r2SCAN+rVV10 predicts that the etch step (*Si)2(*SiH)SiF + HF(g) + H2O(g) → (*Si)2SiF2 + *SiH2 + H2O(g) (HF breaking the Si-Si dimer bond, with H2O as the proton's relay; biaxially strained by -2%) on (100) silicon with a 2×1 dimer reconstruction and every dimer atom singly H-terminated (cell area 1.14 nm²) (remark: its k-points omit Γ, so the gap may be too wide) has an E$_{LUMO}$ − E$_{vac}$ of the slab (after the step, any gaseous product desorbed) of -3.63 eV.